When the gas-phase ion-pair formation e⁻ + WCl4(NH2) → WCl3(NH2)⁺ + Cl⁻ + e⁻ is calculated with CCSD(T)//ωB97X-D3(BJ) (remark: not checked against measurements), the thermodynamic threshold (T = 0 K) is 7.18 eV.